DFT results

Q: What does rev-vdW-DF2//r²SCAN+rVV10 give for bis(cyclopentadienyl)dihydridomolybdenum adsorbed on a full inhibitor layer of acetic acid (bound by AcOH + OH* → C2H3O2* + H2O; 5.4 per nm²) on amorphous Al2O3 with 7.2 OH/nm² (1.11 nm² surface unit cell) (remark: not checked against measurements; one patch of a glass that a learned potential made; the reference layer relaxed to a lower form; the slab has a lower form)?
A: The adsorption energy for molecular (undissociated) adsorption, negative if favourable is -0.54 eV.

Task: estimate the optB88-vdW//r²SCAN+rVV10 result for bis(ethylcyclopentadienyl)ruthenium adsorbed on a full inhibitor layer of benzenethiol (bound by PhSH → C6H5* + S* + ½ H2; 1.9 per nm²) on clean Ru(0001) (1.57 nm² surface unit cell) (remark: not checked against measurements).
Answer: adsorption energy for molecular (undissociated) adsorption, negative if favourable -1.01 eV

Q: What does r²SCAN+rVV10 give for Mo(CO)6 adsorbed on methylated amorphous SiO2 (a model of SiOCH), with 2.8 Si-CH3 and 1.4 OH per nm² (1.45 nm² cell) (remark: not checked against measurements; one patch of a glass that a learned potential made; the slab may have a lower form)?
A: The adsorption energy for molecular (undissociated) adsorption, negative if favourable is -0.60 eV.

Task: estimate the optB88-vdW//r²SCAN+rVV10 result for (cyclopentadienyl)trimethoxohafnium adsorbed on a full inhibitor layer of acetylacetone (enol) (bound by Hacac → C5H7O2* + ½ H2; 2.7 per nm²), less one molecule per cell, on bare W(110) (1.48 nm² cell) (remark: not checked against measurements).
Answer: adsorption energy for molecular (undissociated) adsorption, negative if favourable -1.88 eV

Q: What does ωB97M-V//r²SCAN+rVV10 give for benzenethiol adsorbed on amorphous HfO2 with 6.7 OH per nm² (1.19 nm² cell) (remark: not checked against measurements; one patch of a glass that a learned potential made)?
A: The adsorption energy for molecular (undissociated) adsorption, negative if favourable is -1.10 eV.

Q: What does optB88-vdW//r²SCAN+rVV10 give for MoO2Cl2 adsorbed on a full inhibitor layer of ethanol (bound by EtOH → C2H5O* + ½ H2; 4.7 per nm²), less one molecule per cell, on bare Cu(111) (1.48 nm² cell) (remark: not checked against measurements; a better pose may have been missed; the inhibitors move aside, over an unknown barrier)?
A: The adsorption energy for molecular (undissociated) adsorption, negative if favourable is -1.40 eV.

Task: estimate the optB88-vdW//r²SCAN+rVV10 result for tetrakis(dimethylamido)hafnium adsorbed on a full inhibitor layer of bis(dimethylamino)dimethylsilane (bound by SiMe2(NMe2)2 + H* → SiC4H12N* + C2H7N; 2.0 per nm²) on β-phase Si3N4(0001) covered by 6.0 OH and 6.0 NH per nm² (1.50 nm² surface unit cell) (remark: not checked against measurements; the slab has a lower form).
Answer: adsorption energy for molecular (undissociated) adsorption, negative if favourable -0.80 eV

Task: estimate the ωB97M-V//r²SCAN+rVV10 result for tricarbonyl(trimethylenemethane)ruthenium adsorbed on a full inhibitor layer of ethanol (bound by EtOH + OH* → C2H5O* + H2O; 4.7 per nm²), less one molecule per cell, on amorphous Ta2O5 with 4.7 OH per nm² (1.27 nm² cell) (remark: not checked against measurements; one patch of a glass that a learned potential made; the slab has a lower form).
Answer: adsorption energy for molecular (undissociated) adsorption, negative if favourable -0.72 eV